First-principles data

With HSEsol, we obtain for In2AlNSb2 (P3m1) a calculated E_gap of 0.00 eV.

Calculations on Nb2Rh2In (#139) with HSE06 (remark: doubtful: it relaxed to a cell whose proportions differ from the given one's by over 8%) yield a calculated E_gap of 0.00 eV.

With optB88-vdW, we obtain for Hf2TiTe6 (#164) (+2% biaxial strain in (0001), no Poisson relaxation) a calculated E_gap of 0.00 eV.

With r2SCAN, we obtain for L21 FeCo2Sn a calculated E_gap of 0.00 eV.

Calculations on Mg2In2IBr3Cl2 (#69) with HSE06 yield a calculated E_gap of 3.20 eV.

When PbO2 (β, P42/mnm) at ambient pressure is measured, the optical gap is 1.7 eV. With HSE06, we obtain for PbO2 (Pnnm) (at 4.5 GPa) a calculated E_gap of 0.47 eV.

With r²SCAN+D3(BJ)-ATM, we obtain for Rb4RuO4 (#12) (+1.12% shear, axes [100] and [010]) a calculated E_gap of 0.62 eV.

Calculations on Heusler TiFe2Sn (Fm-3m) with HSE06 yield a calculated E_gap of 1.62 eV.

With PBE0, we obtain for YGaSe3 (P3m1) (on the lattice of YInSe3) a calculated E_gap of 1.43 eV.

Calculations on Sr3CaSiGeO8 (#5) with r2SCAN yield a calculated E_gap of 4.35 eV.

With PBEsol, we obtain for YPd6Sb (#123) a calculated E_gap of 0.00 eV.

With HISS, we obtain for CoPd8 (#139) a calculated E_gap of 0.00 eV.

Calculations on Ga3P2As (#119) with r2SCAN yield a calculated E_gap of 1.73 eV.

Calculations on CaLaPdCu (#38) with HSEsol yield a calculated E_gap of 0.00 eV.

With HSE06+D3, we obtain for C2F4 (P21/c) (at 4 GPa) (remark: doubtful: two programs disagree under rVV10) a calculated E_gap of 6.92 eV.

With r²SCAN+rVV10+SOC, we obtain for PbCaS2 (#166) a calculated E_gap of 1.65 eV.

Calculations on LaNbSi3 (#194) with HSE06 yield a calculated E_gap of 0.00 eV.

With r²SCAN+SOC, we obtain for ScMnCuPt (#216) a calculated E_gap of 0.00 eV.

Calculations on Hg4SSe2Te (Pmm2) with PBEsol yield a calculated E_gap of 0.00 eV.

With r²SCAN+rVV10, we obtain for SrMg3SnN4 (Cm) (+2.25% biaxial strain in the (001) plane, other dimensions held) a calculated E_gap of 1.30 eV.

With r2SCAN, we obtain for In6P4SbAs (#8) (-1.5% isotropic strain within the (010) plane) a calculated E_gap of 0.31 eV.

In experiments on unstrained CaO (Fm-3m), the band gap is 7.03 eV. Calculations on rock salt CaO (#225) (+3% shear, axes [110] and [001]) with LMBJ yield a calculated E_gap of 5.40 eV.

Calculations on L12 Fe3Ge (+1.6% isotropic strain within the (001) plane) with PBEsol yield a calculated E_gap of 0.00 eV.

With DD-r²SCANH, we obtain for CsLiHgS2 (I-4m2) (on the lattice of CsLiHgSe2) a calculated E_gap of 2.47 eV.

Calculations on MnPtNi4 (Cmmm) (-0.75% uniaxial strain along [100]) with HSE06 yield a calculated E_gap of 0.00 eV.

Calculations on Cs2Li4Br5Cl (I-42m) (+2.4% shear strain between [100] and [001]) with CAM-B3LYP yield a calculated E_gap of 8.85 eV.

Calculations on dreyerite (BiVO4) with r2SCAN yield a calculated E_gap of 2.87 eV.

Calculations on HfSe (#194) with HISS yield a calculated E_gap of 0.00 eV.

Calculations on Li2CdTiO4 (#82) with DD-r²SCANH yield a calculated E_gap of 5.98 eV.

Calculations on BeAl2Te2Se2 (P1) with r²SCANh yield a calculated E_gap of 2.85 eV.

Calculations on CaHfO3 (#63) with GW (G0W0 from r²SCAN) yield a calculated E_gap of 5.12 eV.

With r²SCAN+SOC, we obtain for Nb4AsP3 (C2) (+1.5% biaxial strain in the (001) plane) a calculated E_gap of 0.00 eV.